First-principles data

PET-MAD-S 1.6 (machine-learned potential) predicts that hexagonal Na3P ((0001) plane strained biaxially by +2%) (remark: without LO-TO splitting) has a highest zone-center phonon frequency of 234 cm⁻¹.